First-principles data

When a surface Si atom (bonded to 3 Co and 3 Si, and to Br of the adsorbate; level with the adsorbate-free surface's top heavy atom) beside reacted HBr (split into Br (on Co and Si) and H (on Co)) on bare CoSi2(111), ending in a Si-Co-Si trilayer (coverage 0.91 per nm²) is calculated with PBEsol ΔSCF on r²SCAN+rVV10 geometries (remark: its lab check passed, but had no case like this; other products may be lower), the core-level Si 2p3/2 binding energy (from the Fermi level, calibrated to one measured line) is 99.62 eV and the core-level Si 2p3/2 binding-energy shift (relative to the substrate's own line) is 0.05 eV.
We ran LAK on r²SCAN geometries on a Zn atom (bonded to 4 O and 1 H; to 4 O without the defect; 2.01 Å from the defect) at interstitial H (charge -1; as H on metal; nearest metals Zn at 1.6 Å, Zn at 2.0 Å, Ga at 2.5 Å, In at 3.2 Å and In at 3.2 Å) in amorphous multicomponent oxide with In, Ga and Zn cations in a mole ratio of 4:2:3 (remark: such values missed their lab check; a learned potential made the glass; usually not the lowest form at this charge) and found that its quadrupole coupling C_Q of ⁶⁷Zn is 11.5 MHz.
When an In atom (bonded to 6 O; 2.64 Å from the defect) at interstitial H (charge +1; as a hydroxyl; nearest metals Zn at 2.4 Å, In at 2.6 Å, In at 2.7 Å, Ga at 2.9 Å and In at 3.4 Å) in underdense amorphous InGaZnO$_{4}$ of density 5.53 g/cm³ is calculated with HSE06 on r²SCAN geometries (remark: such values missed their lab check, which had only other elements; a learned potential made the glass; includes a lasting rearrangement of the glass), the quadrupole coupling C_Q of ¹¹⁵In is 221 MHz.
When the first intermediate on the reaction path for Ge–O cleavage by HF$_{2}$⁻(aq) in GeO$_{2}$ modeled as the GeF$_{3}$-OGe(OH)$_{3}$ cluster (3 further explicit waters, etchant at 1 mol/L, associative path; at this point: adduct) is calculated with B3LYP-D4/C-PCM, the Ge-O distance (bond to the leaving group) is 1.764 Å.